First-principles data

r2SCAN predicts that Al2BP2As [I-4m2] (-2.4% biaxial strain in the (001) plane, other dimensions held) has a mean distance to the nearest neighbour of 2.200 Å, a shortest distance from Al to its first shell of neighbours of 2.307 Å and a longest distance from Al to its first shell of neighbours of 2.350 Å.
PBEsol predicts that SrCa$_2$In$_2$As$_4$ [C2/m] has an energy of formation of -0.78 eV per atom.
PBEsol predicts that Al2AsSb [P-4m2] (remark: without LO-TO splitting) has a top optical phonon of 356 cm⁻¹.
WC gives Ca$_3$S$_2$Se [P-3m1] a mean electron mass of 0.41 electron masses.
r2SCAN gives BaAgGaGe$_2$ [I-4m2] a density of states within about 0.2 eV of the Fermi level of 0.264 states/eV per atom, a Drude plasma energy (mean over directions) of 3.087 eV, a Drude plasma energy (in the basal plane) of 3.153 eV, a Drude plasma energy (along c) of 2.953 eV, a resistivity times mean free path, ρλ (mean over directions) of 35.87 10⁻¹⁶ Ω m² and a resistivity times mean free path, ρλ (in the basal plane) of 34.90 10⁻¹⁶ Ω m².
SCAN predicts that RuCuAl [P4/nmm] has a density of states within about 0.2 eV of the Fermi level of 0.688 states/eV per atom.
r²SCAN+rVV10 gives Cd$_4$S$_2$SeTe [I-42m] a mean electron mass of 0.11 electron masses.
WC predicts that ErFe2Si2 [I4/mmm, no. 139] (+1% biaxial strain in the (001) plane) has a spin polarisation near the Fermi level of -83.55 % and a largest spin moment on one atom of 2.565 μB.
PBEsol gives InGa$_2$Al$_3$As$_4$Sb$_2$ [Cm] (remark: doubtful: the gap is so narrow that the bands may be crossed or inverted) a computed band gap of 0.11 eV.
WC gives MoPt3 [I4/mmm] a density of states within about 0.2 eV of the Fermi level of 0.776 states/eV per atom and a mean Fermi velocity of 4.255 10⁵ m/s.
r2SCAN predicts that Cu$_2$GeS$_2$Te [Imm2] (-2% [010] uniaxial strain) has a lowest optical phonon at the zone centre (negative if imaginary) of 67.27 cm⁻¹.
HSE06 predicts that K$_2$Ag$_2$TiSe$_4$ [C222] has a computed band gap of 2.11 eV.